Simulation summary

At the r2SCAN level, YNbCo (Pbcm) shows a ρ of 6.79 g/cm³, a formation energy ΔEcp relative to the most competing phases of 173 meV/atom, an E_coh per atom of 5.01 eV/atom and an electronic density of states at the Fermi level N(EF) of 0.73 per eV per atom.

According to r2SCAN, RbNdNb2O6 (P1) (no spin) has a ρ of 5.44 g/cm³ and an electronic density of states at the Fermi level N(EF) of 0.097 per eV per atom.

According to r2SCAN+rVV10, BePtSe3 (C2/m) has a ρ of 6.97 g/cm³, a formation energy ΔEcp relative to the most competing phases of 162 meV/atom and an E_coh per atom of 4.10 eV/atom.

According to r2SCAN, InRuCaGe2 (P2_1/m) has a ρ of 6.41 g/cm³, a formation energy ΔEcp relative to the most competing phases of 68 meV/atom, an E_coh per atom of 4.13 eV/atom and an electronic density of states at the Fermi level N(EF) of 0.32 per eV per atom.

According to r2SCAN+rVV10, elemental bismuth (I4_1/amd) has a ρ of 10.61 g/cm³, a formation energy ΔEcp relative to the most competing phases of 88 meV/atom, an E_coh per atom of 2.44 eV/atom and an electronic density of states at the Fermi level N(EF) of 0.43 per eV per atom. In the lab, Bi (R-3m) shows a cohesive energy of 47.8 kcal/mol (298 K, heat of sublimation). In the lab, Bi (trigonal, R-3m) shows a density of 9.75 g/cm³ (298 K).

According to r2SCAN+rVV10, IrO5As (P-1) has a ρ of 6.09 g/cm³, a formation energy ΔEcp relative to the most competing phases of 144 meV/atom and an E_coh per atom of 4.47 eV/atom.

At the r2SCAN level, GaGe (Imm2) shows a ρ of 5.53 g/cm³, an E_coh per atom of 3.29 eV/atom and an electronic density of states at the Fermi level N(EF) of 0.195 per eV per atom.

At the r2SCAN level, WLaSr3N5 (P2_1/m) shows a ρ of 6.11 g/cm³, a formation energy ΔEcp relative to the most competing phases of 29 meV/atom and an E_coh per atom of 5.35 eV/atom.

According to r2SCAN, Mg2Ca3As2S2 (C2/m) has a ρ of 2.97 g/cm³, a formation energy ΔEcp relative to the most competing phases of 114 meV/atom and an E_coh per atom of 3.98 eV/atom.

At the r2SCAN level, RuZrCu2O6 (P2_1) shows a ρ of 6.19 g/cm³, a formation energy ΔEcp relative to the most competing phases of 125 meV/atom and an E_coh per atom of 5.35 eV/atom.

According to r2SCAN, Ge2C (Cmmm) has a ρ of 4.58 g/cm³, a formation energy ΔEcp relative to the most competing phases of 50 meV/atom, an E_coh per atom of 5.07 eV/atom and an electronic density of states at the Fermi level N(EF) of 0.01 per eV per atom.

At the r2SCAN level, PtFeSi2 (Pmn2_1) shows a ρ of 9.39 g/cm³, a formation energy ΔEcp relative to the most competing phases of 46 meV/atom, an E_coh per atom of 5.36 eV/atom and an electronic density of states at the Fermi level N(EF) of 0.25 per eV per atom.